Calculated properties

The reaction [C2H3O2]* + AlMe2(OiPr) → Me* + [C2H3O2]AlMe(OiPr) (AlMe2(OiPr) = isopropoxodimethylaluminium) at a full inhibitor layer of acetic acid (bound by AcOH + OH* → C2H3O2* + H2O; 3.4 per nm²), less one molecule per cell, on amorphous SiO2 with 4.1 OH/nm² (slab cell with a surface area of 1.45 nm²) was studied in optB88-vdW//r2SCAN+rVV10 (remark: not checked against measurements; a higher saddle may lie on the way; an unconfirmed saddle; one patch of a glass that a learned potential made; the slab has a lower form), where its apparent activation energy relative to the separated reactants equals 0.04 eV and its E_TS − E_IS, with the adsorbed state as initial state (IS) equals 1.51 eV.